Calculated properties

Crystal & Symmetry & Functional & Remark & Highest zone-center phonon frequency [cm-1] \\
\hline
La$_6$Ga$_2$NO & Fm$\bar{3}$m, no. 225 & GGA-PBEsol & without LO-TO splitting & 391 \\